Calculated properties

At the PBEsol level, NiCuSrAs2 in I-4m2 (+1.5% uniaxial strain parallel to [100]) shows a density of states at the Fermi level of 0.356 states/eV per atom, an E_strain of 1.473 meV/atom and an axial stress under uniaxial loading (tensile positive) of 1.828 GPa.

According to PBEsol, SnZrTi2O8 in I-4 (-2.4% uniaxial strain parallel to [001]) has an E_strain of 4.717 meV/atom and an axial stress under uniaxial loading (tensile positive) of -5.679 GPa.

At the LDA level, Fe2AgCo in Cmmm (remark: doubtful: it includes the strain energy of another functional's geometry) shows a formation energy from the elements of 0.3 eV per atom.

According to BLYP, Al2NiCo in Pmn2_1 has a cell volume per atom of 13 Å³/atom.

At the PBEsol level, WVGeSi3 in Cm shows a computed band gap Eg of 0.0 eV.

At the r2SCAN level, Hg3SSeTe in Imm2 shows a unit-cell edge length a of 4.430 angstrom, a lattice constant b of 4.431 angstrom, a unit-cell edge length c of 18.54 angstrom, a ρ of 7.667 g/cm^3 and an average nearest-neighbor distance ⟨dNN⟩ of 2.669 angstrom.

According to PBE+U, Fe4K2GeO9 in C2 has a unit-cell edge length a of 8.617 angstrom, a lattice constant b of 13.76 angstrom, a unit-cell edge length c of 6.117 angstrom and a conventional unit cell angle β of 134.0 degrees.

At the PBEsol level, ilmenite-type manganese(II) titanate shows a harmonic average of the effective mass of holes over crystal directions of 2.270 m_e and a highest spin moment of any atom of 4.140 μB. As measured, it has an ordered moment of 4.55 μB (I, for Mn, neutron diffraction).

According to PET-OMat-S (machine-learned potential), Sn3CGe2 in I-4m2 has a formation energy from the elements of 0.4 eV per atom.

According to PBEsol, TiTaSiGe in Pmm2 has a formation energy from the elements of -0.4 eV per atom.

At the PBE level, NbWN2Br2 in P-6m2 shows a mean density of states in a window of roughly ±0.2 eV centred on EF of 0.737 states/eV per atom.

At the PET-MAD-S 1.6 (machine-learned potential) level, Ga3NP2 in P3m1 shows a cell volume per atom of 17 Å³/atom.